Computed values

Crystal & Case & Theory & Remark & Result \\
\hline
single interstitial Ru atom in a-Hf$_{2}$Si$_{2}$O$_{5}$N$_{2}$ & charge +2, Fermi level at the gap centre, ⟨lowest-energy site⟩ averaged over the simulation cells & DD-PBE0 on r2SCAN geometries & not checked against measurements; a learned potential made the glass & dissolution energy with respect to a free Ru atom -3.02 eV \\
Mo monomer on Cu(100) with a quarter of the first-layer atoms replaced by Zr & - & transition-state theory on PBEsol & not checked against measurements; the adatom is metastable, as it's lower once it enters or rearranges the surface; functionals disagree on its spin; the added element's arrangement is assumed; the prefactor is assumed, and may be tenfold off; only a scale, as the barrier is under 3 kT & atomic exchange rate per path, adatom with surface atom, at 25 °C 5.5e+12 s⁻¹; atomic exchange rate per path, adatom with surface atom, at 100 °C 7.1e+12 s⁻¹; atomic exchange rate per path, adatom with surface atom, at 250 °C 1e+13 s⁻¹; atomic exchange rate per path, adatom with surface atom, at 400 °C 1.3e+13 s⁻¹ \\